DFT results

Q: What does r²SCAN+rVV10 give for one triplet O2 molecule in non-crystalline GeS₂ (at the TS, bottleneck of one cell, d(center–nearest atom) = 2.62 Å in the unperturbed host, guest–host d_min = 2.84 Å for O···S) (remark: a learned potential made the glass; the search can miss sites where the gas takes an electron or reacts; the top is approximate, as no saddle converged)?
A: The harmonic wavenumber of the guest with the glass held still (highest mode) is 1570 cm-1, the harmonic wavenumber of the guest with the glass held still (2nd highest mode) is 160 cm-1, the harmonic wavenumber of the guest with the glass held still (3rd highest mode) is 150 cm-1, the harmonic wavenumber of the guest with the glass held still (4th highest mode) is 130 cm-1 and the harmonic wavenumber of the guest with the glass held still (5th highest mode) is 110 cm-1.